Simulation summary

Cr3Nb on amorphous Al2O3
functional: r2SCAN
remark: a learned potential made the glass; this method failed a lab check: effective work function on HfO₂
gate electrode EWF: 3.978 eV

film of Be3Sb on Al2O3
functional: r2SCAN
remark: a learned potential made the glass; this method failed a lab check: effective work function on HfO₂
gate electrode EWF: 3.609 eV

BaZr on amorphous HfO2
functional: r2SCAN
remark: a learned potential made the glass; this method failed a lab check: effective work function on HfO₂
gate electrode EWF: 3.285 eV

CaSi3 on amorphous HfO2
functional: r2SCAN
remark: a learned potential made the glass; this method failed a lab check: effective work function on HfO₂
gate electrode EWF: 3.320 eV